First-principles data

Crystal	Space group	System	Method	Remark	Result
tetragonal Cu2ZnZrSe4	I-42m	-	DFT-PBE	doubtful: it includes the strain energy of another functional's geometry	ΔE_f -0.63 eV/atom
Sn2PtSSe5	-	sheet, +4.5% biaxial strain in its plane	DFT (LDA)	doubtful	ionization energy 6.25 eV